A-type lanthanum oxide, Cu substitutional on La, net charge -2 e by DFT-r2SCAN → La Bader charge (one atom, 5.8 Å from the defect center) 2.08 e, La Bader charge (one atom, 5.9 Å from the defect center) 2.08 e